| Crystal | System | Theory | Remark | ΔE_onset (O K-edge XAS, relative to the same atom without the defect) [eV] | O K-edge absorption centroid shift relative to the same atom without the defect [eV] |
|---|---|---|---|---|---|
| low-density amorphous InGaZnO4 (4.75 g/cm³) | O atom (neighbours Ga at 1.88 Å (which has 4 O), Ga at 1.95 Å (4 O), Ga at 2.02 Å (4 O); 1.68 Å from the defect) at an O vacancy (charge +2; the missing O was bonded to 1 In and 2 Ga; nearest metals Ga at 1.9 Å, Ga at 2.0 Å, In at 2.4 Å, Ga at 3.3 Å and Ga at 3.5 Å) | r2SCAN with a full core hole | such values missed their lab check; a learned potential made the glass | 0.19 | -0.11 |